Simulation summary

| formula | system | method | remark | result |
|---|---|---|---|---|
| hydroxylated α-cristobalite SiO2(101) with 4.9 single silanols per nm² | reaction O-Hf(C5H5)(NMe2)2* + O3 → O-Hf(C5H5)(NMe2)(NMeCH2-OOOH)* (oxidant's insertion; following O-H* + HfCp(NMe2)3 → O-Hf(C5H5)(NMe2)2* + HNMe2; the grafted Hf is bonded to one O of the surface), 1.63 nm² cell | r2SCAN+rVV10 | - | length of the new C-O bond in the product 1.47 Å; length of the new H-O bond in the product 0.98 Å |
| bixbyite diindium trioxide | Li at the In position (Li_In), C2-symmetric In site, charge -2, no free-carrier scattering, 1e20 defects/cm³ | r2SCAN + T-matrix and Boltzmann transport | this method missed its lab check on dopants that give free carriers; the change in the bonds probably reaches beyond the atoms calculated; rough, as an atom is too loosely held to be harmonic | lattice thermal conductivity at 300 K (with only the defect's mass change) 12.8 W/(m K) |
| Mg + Se system (two neutral atoms in free space) | lowest electronic state found, classical scattering by the repulsive part of the potential, by centre-of-mass energy | scalar-relativistic Hartree-Fock | not checked against measurements | momentum-transfer cross section (at 100 eV) 3.19 Å²; momentum-transfer cross section (at 300 eV) 1.82 Å²; momentum-transfer cross section (at 1000 eV) 0.909 Å²; momentum-transfer cross section (at 3000 eV) 0.414 Å² |
| amorphous Ga-Zn oxide (Ga:Zn = 1:1) | Ga atom (bonded to 4 O; 3.95 Å from the defect) at an O vacancy holding one H (charge +1; as H on metal; the missing O was bonded to 2 Ga and 2 Zn; nearest metals Ga at 1.8 Å, Zn at 2.0 Å, Ga at 2.5 Å, Zn at 2.7 Å and Zn at 2.9 Å) | LAK on r2SCAN geometries | such values missed their lab check; a learned potential made the glass | quadrupole coupling C_Q of ⁷¹Ga 19.3 MHz |